Simulation summary

crystal	symmetry	case	theory	remark	result
CaGa2Al(001) slab	Pnma	film 16.7 angstroms in thickness	DFT (LDA)	doubtful: it includes the strain energy of another functional's geometry	surface energy σ 1.0 J/m^2
Ti2Co3Al2	R3m	-	DFT-r2SCAN	-	volume 13 Å³/atom
Zr2Ti2CN3(11-20) slab	R3m	film 7.8 angstroms in thickness	WC	doubtful: it includes the strain energy of another functional's geometry	surface energy σ 3.1 J/m^2
Ca2Pd2Au3(001) slab	C2/m	film 12.8 angstroms in thickness	r2SCAN+SOC	-	vacuum work function 4.5 eV
HfNi8(110) slab	I4/mmm	film 10.7 angstroms in thickness	rev-vdW-DF2	doubtful: it includes the strain energy of another functional's geometry	surface energy σ 2.5 J/m^2
cubic hafnium vanadate	Pa-3	Zr incorporated on the vanadium sublattice (Zr_V), 1/8 substitution	DFT-PBEsol	-	net magnetic moment of the simulation cell (spin only) 1 μB; highest spin magnetic moment among all atomic sites 0.099 μB
Y3N2(11-20) slab	R-3m	film 6.9 angstroms in thickness	HSE03	-	N(E) within ~0.2 eV of E_F 0.589 states/eV per atom
HfAgZn	P-62m	neutral Ag-on-Hf antisite defect (Ag_Hf), pure-element reservoirs, 27-atom supercell	r2SCAN-L	doubtful: it includes the strain energy of another functional's geometry	defect formation enthalpy ΔH_f 0.6 eV
indium(II) sulfide (InS)	C2/m	-	rev-vdW-DF2	-	G_VRH 15.03 GPa; VRH-averaged elastic modulus E 38.51 GPa; Poisson's ratio (Hill) 0.281
U2PN2	P-3m1	(11-20) surface, 7.5 Å film	DFT (LDA)	-	N(E) within ~0.2 eV of E_F 1.883 states/eV per atom; spin polarization near the Fermi level 65.35 %; highest spin magnetic moment among all atomic sites 0.919 μB
Co4PdNi	P3m1	-	EAM (force field)	-	volume 12 Å³/atom
rock-salt neodymium monophosphide	-	Sc incorporated on the Nd sublattice (Sc_Nd), 1/16 substitution	SevenNet-l3i5 (machine-learned potential)	-	energy of substitution 0.6 eV
Mg4Se3S	P-43m	-	DFT-HSE06	-	G_VRH 18.43 GPa; VRH-averaged elastic modulus E 49.04 GPa; alloy formation enthalpy from the F-43m parent compounds MgSe and MgS 5.470 meV atom⁻¹; Poisson's ratio (Hill) 0.331; polycrystalline P-wave velocity 4.924 km s⁻¹; polycrystalline shear wave velocity 2.477 km s⁻¹
Pb2SBr2	Cmcm	two-dimensional (2D) nanosheet, thickness 1 layer	r2SCAN+rVV10	-	energy of cleavage 0.5 J/m^2
Sc4Au3In	R-3m	neutral vacancy on the Au sublattice (V_Au) (14-fold site), pure-element reservoirs, 32-atom supercell	OFR2	doubtful: it includes the strain energy of another functional's geometry	defect formation enthalpy ΔH_f 2.2 eV
MgPt2In	I4/mmm	(100) surface, 6.2 Å film	DFT-HSE06	-	calculated band gap 0.0 eV
HfMoO4	I41/amd	Sb substituting for Mo, 1 in 4	DFT-r2SCAN	doubtful	energy of substitution 2.7 eV
Ti2TaNb8(100) slab	C2/m	film 11.6 angstroms in thickness	PET-OMat-S (machine-learned potential)	-	surface energy σ 2.1 J/m^2
Cu4Ge2Te3Se3	P1	-	DFT-r2SCAN	-	volume 24 Å³/atom
NbW2	P-3m1	(10-10) surface, 3.9 Å film	DFT-PBEsol	-	surface energy σ 3.6 J/m^2
Ti4Pt3	R-3	neutral vacancy on the Ti sublattice (V_Ti) (site 2 of 3), supercell size: 28 atoms	optPBE-vdW	-	N(E) within ~0.4 eV of E_F 1.012 states/eV per atom
B4PAsSb2(11-20) slab	R3m	film 3.5 angstroms in thickness	DFT-r2SCAN	-	valence band maximum below the vacuum level 5.5 eV
Hf2Fe2Ir4Co3NiGa4	Fmm2	-	BEEF-vdW	-	magnetic moment per atom 0.5 μB/atom
Ta10Nb3	P-1	neutral vacancy on the Nb sublattice (V_Nb) (site 2 of 2), 26-atom supercell, Ta-rich conditions	DFT-r2SCAN	-	defect formation enthalpy ΔH_f 3.2 eV